CoFe7B4 (space group Amm2), at 12 GPa / PBEsol / net magnetic moment 0.92 μB/atom
Fe3GaZn2 (space group P4/mmm) / PBEsol+SOC (remark: doubtful) / net magnetic moment 0.98 μB/atom
VSe2 (space group R3m) / LDA / net magnetic moment 0.11 μB/atom
MoCrPt6 (space group P4/mmm), biaxially strained by +1% in the (100) plane / BEEF-vdW / net magnetic moment 0.55 μB/atom